Simulation summary

* Ti₂MoAl in Ama2: PBEsol elastic-constant Debye temperature T_D 340.5 K